Relaxed structures from a DFT study of gaseous BBr3(NHMe2); name: tribromo(dimethylamine)boron

They can include metastable forms and fragments. An ion may have rearranged or come apart. Learned potentials proposed many of the starting structures.

The cation of BBr3(NHMe2) (1 B, 3 Br, 2 C, 7 H and 1 N atoms, charge +1, doublet), relaxed in ωB97X-D3(BJ):
14
pbc="F F F"
B -0.113 0.249 -1.375
Br -0.043 -1.504 -2.135
Br -1.634 1.453 -1.996
Br 1.116 1.651 -2.194
C -1.151 -0.401 0.864
N -0.005 0.297 0.192
C 1.305 -0.236 0.691
H -2.095 0.03 0.51
H -1.106 -1.466 0.608
H -1.06 -0.265 1.949
H -0.053 1.283 0.459
H 1.346 -0.109 1.781
H 2.125 0.317 0.217
H 1.369 -1.299 0.429

The anion of BBr3(NHMe2) (1 B, 3 Br, 2 C, 7 H and 1 N atoms, charge -1, doublet), relaxed in ωB97X-D3(BJ):
14
pbc="F F F"
B -0.135 -0.179 -1.705
Br -0.326 -2.157 -1.975
Br -1.604 0.881 -2.504
Br 0.667 2.907 1.315
C -1.07 -0.161 0.697
N 0.072 0.17 -0.194
C 1.331 -0.398 0.345
H -1.978 0.291 0.28
H -1.182 -1.252 0.74
H -0.871 0.268 1.689
H 0.194 1.208 -0.083
H 1.511 0.04 1.336
H 2.151 -0.124 -0.331
H 1.241 -1.491 0.391

The neutral form of BBr2(NHMe2) (1 B, 2 Br, 2 C, 7 H and 1 N atoms, doublet), relaxed in ωB97X-D3(BJ):
13
pbc="F F F"
B 0.946 -1.311 0.11
Br 0.109 -2.314 -1.359
Br 0.976 -2.175 1.883
C 0.599 1.011 -0.898
N 0.291 0.139 0.264
C -1.168 0.134 0.567
H 1.686 1.033 -1.042
H 0.207 2.023 -0.722
H 0.131 0.572 -1.788
H 0.77 0.517 1.08
H -1.34 -0.505 1.441
H -1.513 1.16 0.764
H -1.694 -0.284 -0.3

The cation of BBr2(NHMe2) (1 B, 2 Br, 2 C, 7 H and 1 N atoms, charge +1, singlet), relaxed in ωB97X-D3(BJ):
13
pbc="F F F"
B -1.426 0.402 -0.39
Br -2.111 -1.121 -1.212
Br -2.346 2.003 -0.143
C 1.019 0.139 -0.973
N 0.027 0.357 0.138
C 0.188 -0.654 1.241
H 0.864 0.904 -1.746
H 2.032 0.221 -0.557
H 0.857 -0.86 -1.392
H 0.217 1.278 0.539
H -0.549 -0.445 2.028
H 0.021 -1.653 0.823
H 1.206 -0.571 1.644

The anion of BBr2(NHMe2) (1 B, 2 Br, 2 C, 7 H and 1 N atoms, charge -1, singlet), relaxed in ωB97X-D3(BJ):
13
pbc="F F F"
B -1.425 -0.261 -0.838
Br -2.876 -0.181 0.847
Br -1.775 1.788 -1.635
C 1.076 0.477 -0.778
N -0.064 0.166 0.103
C 0.283 -0.943 1.011
H 0.836 1.367 -1.369
H 1.991 0.636 -0.182
H 1.201 -0.377 -1.461
H -0.32 0.992 0.645
H -0.537 -1.09 1.722
H 0.382 -1.849 0.395
H 1.227 -0.726 1.54
